Calculated properties

When SrBrO2(ClO2) (space group Cm) is calculated with r2SCAN, the volumetric mass density is 3.78 g/cm^3, the decomposition energy (negative if stable) is 348 meV per atom and the cohesion energy is 3.06 eV atom⁻¹.
We ran r2SCAN on Sc2N (space group R-3m) and found that its volumetric mass density is 3.60 g/cm^3, its cohesion energy is 5.70 eV atom⁻¹ and its N(E<sub>F</sub>) is 0.744 per eV per atom.
When Li<sub>2</sub>CoCrO<sub>4</sub> (space group P2/m) is calculated with r²SCAN+U, the volumetric mass density is 4.69 g/cm^3 and the decomposition energy (negative if stable) is 11 meV per atom.
When ScAgBe<sub>4</sub> (space group Cmmm) is calculated with r2SCAN, the volumetric mass density is 4.35 g/cm^3, the cohesion energy is 3.81 eV atom⁻¹ and the N(E<sub>F</sub>) is 0.374 per eV per atom.
We ran r2SCAN on LaY (space group Fd-3m) and found that its volumetric mass density is 5.42 g/cm^3, its cohesion energy is 3.99 eV atom⁻¹ and its N(E<sub>F</sub>) is 1.70 per eV per atom.
We ran PBEsol on ZrReBe (space group Pnma) and found that its volumetric mass density is 10.86 g/cm^3 and its N(E<sub>F</sub>) is 0.62 per eV per atom.
We ran PBEsol on Li<sub>3</sub>B<sub>2</sub> (space group I4<sub>1</sub>/amd) and found that its volumetric mass density is 1.14 g/cm^3 and its N(E<sub>F</sub>) is 0.37 per eV per atom.
When Ba<sub>4</sub>Sb<sub>2</sub>O (space group I4mm) is calculated with r²SCAN+rVV10, the volumetric mass density is 5.33 g/cm^3, the decomposition energy (negative if stable) is -66 meV per atom and the cohesion energy is 4.29 eV atom⁻¹.
When ZnBe<sub>3</sub>Se<sub>4</sub> (space group P-43m) is calculated with r2SCAN, the volumetric mass density is 4.57 g/cm^3, the decomposition energy (negative if stable) is 25 meV per atom and the cohesion energy is 3.76 eV atom⁻¹.
We ran r2SCAN on CaHgCd (space group P-6m2) and found that its volumetric mass density is 7.70 g/cm^3, its decomposition energy (negative if stable) is -8 meV per atom, its cohesion energy is 1.67 eV atom⁻¹ and its N(E<sub>F</sub>) is 0.48 per eV per atom.
When TeI<sub>2</sub>Br (space group C2/m) is calculated with optB86b-vdW, the volumetric mass density is 4.55 g/cm^3 and the decomposition energy (negative if stable) is 84 meV per atom.
We ran r2SCAN on Ga4GeSiTe2 (space group I-4) and found that its volumetric mass density is 5.04 g/cm^3, its decomposition energy (negative if stable) is 13 meV per atom and its cohesion energy is 3.28 eV atom⁻¹.
When Cs2BaCeO4 (space group I-4) is calculated with r2SCAN, the volumetric mass density is 4.78 g/cm^3 and the cohesion energy is 4.85 eV atom⁻¹.
When CsKCl<sub>2</sub>F<sub>2</sub> (space group P4/mmm) is calculated with r2SCAN, the volumetric mass density is 3.01 g/cm^3, the decomposition energy (negative if stable) is 33 meV per atom and the cohesion energy is 2.96 eV atom⁻¹.
We ran r2SCAN on KNa2NbSbO2(PO4)3 (space group Cc) and found that its volumetric mass density is 3.70 g/cm^3 and its cohesion energy is 5.19 eV atom⁻¹.
When RbTlF4 (space group Pbcm) is calculated with r2SCAN, the volumetric mass density is 5.58 g/cm^3, the decomposition energy (negative if stable) is -2 meV per atom and the cohesion energy is 3.46 eV atom⁻¹. As measured, RbTlF4 (Pca21) has a density of 5.77 g/cm³ (measured density).
We ran r2SCAN on K<sub>2</sub>BaPb (space group Pmmn) and found that its volumetric mass density is 3.84 g/cm^3, its decomposition energy (negative if stable) is 70 meV per atom, its cohesion energy is 1.96 eV atom⁻¹ and its N(E<sub>F</sub>) is 0.06 per eV per atom.
When Na2GeSe3 (space group Cmc21) is calculated with r²SCAN+rVV10, the volumetric mass density is 3.48 g/cm^3, the decomposition energy (negative if stable) is 45 meV per atom and the cohesion energy is 3.25 eV atom⁻¹. Measurements on Na2GeSe3 (monoclinic, second modification) find a density of 3.72 g/cm³ (X-ray density).
We ran r²SCAN+rVV10 on AlSbO<sub>4</sub> (space group I-4) and found that its volumetric mass density is 3.21 g/cm^3, its decomposition energy (negative if stable) is 347 meV per atom and its cohesion energy is 5.03 eV atom⁻¹.
When Ba<sub>2</sub>Bi (space group I4/mmm) is calculated with PBEsol, the volumetric mass density is 6.23 g/cm^3 and the N(E<sub>F</sub>) is 0.71 per eV per atom.
We ran r²SCAN+rVV10 on AlB2-type BaGa2 (space group P6/mmm) and found that its volumetric mass density is 5.40 g/cm^3, its decomposition energy (negative if stable) is -45 meV per atom, its cohesion energy is 3.35 eV atom⁻¹ and its N(E<sub>F</sub>) is 0.63 per eV per atom.
We ran r2SCAN on Na<sub>2</sub>Mg<sub>3</sub>Cl<sub>8</sub> (space group R-3m) and found that its volumetric mass density is 2.19 g/cm^3, its decomposition energy (negative if stable) is 1 meV per atom and its cohesion energy is 3.50 eV atom⁻¹.
When MgIrSb (space group F-43m) is calculated with r2SCAN, the volumetric mass density is 9.35 g/cm^3, the decomposition energy (negative if stable) is -13 meV per atom, the cohesion energy is 4.24 eV atom⁻¹ and the N(E<sub>F</sub>) is 0.57 per eV per atom.
We ran r2SCAN on KZnSn (space group P4/nmm) and found that its volumetric mass density is 4.20 g/cm^3, its decomposition energy (negative if stable) is 122 meV per atom, its cohesion energy is 2.01 eV atom⁻¹ and its N(E<sub>F</sub>) is 0.50 per eV per atom.
We ran r2SCAN on CdTiS<sub>3</sub> (space group I-42d) and found that its volumetric mass density is 3.29 g/cm^3, its decomposition energy (negative if stable) is 152 meV per atom and its cohesion energy is 3.99 eV atom⁻¹.
When RhAsS (space group P2<sub>1</sub>3) is calculated with r²SCAN+rVV10, the volumetric mass density is 7.18 g/cm^3, the decomposition energy (negative if stable) is 7 meV per atom and the cohesion energy is 4.75 eV atom⁻¹. Experiment gives RhAsS (pyrite-type derivative) a density of 7.22 g/cm³ (298 K, X-ray density).
When LiCuBe<sub>2</sub> (space group Fm-3m) is calculated with PBEsol, the volumetric mass density is 3.82 g/cm^3 and the N(E<sub>F</sub>) is 0.27 per eV per atom.
When NiP<sub>8</sub> (space group C2/m) is calculated with r²SCAN+rVV10, the volumetric mass density is 3.20 g/cm^3 and the cohesion energy is 3.81 eV atom⁻¹.
We ran r2SCAN on KYSb<sub>4</sub>O<sub>12</sub> (space group P-31m) and found that its volumetric mass density is 5.14 g/cm^3, its decomposition energy (negative if stable) is -18 meV per atom and its cohesion energy is 4.71 eV atom⁻¹.
We ran optB86b-vdW on HgF2·2H2O (space group C2/m) and found that its volumetric mass density is 4.97 g/cm^3 and its decomposition energy (negative if stable) is 34 meV per atom. In the lab, HgF2(H2O)2 (Pbcn) shows a density of 5.72 g/cm³ (single crystal, measured density).
We ran r2SCAN on RaBaAu (space group R3m) and found that its volumetric mass density is 5.93 g/cm^3, its decomposition energy (negative if stable) is 8 meV per atom, its cohesion energy is 2.84 eV atom⁻¹ and its N(E<sub>F</sub>) is 0.95 per eV per atom.
We ran r2SCAN on LaThBe<sub>4</sub>C<sub>4</sub> (space group P4/mmm) and found that its volumetric mass density is 7.09 g/cm^3, its decomposition energy (negative if stable) is 114 meV per atom, its cohesion energy is 5.75 eV atom⁻¹ and its N(E<sub>F</sub>) is 0.30 per eV per atom.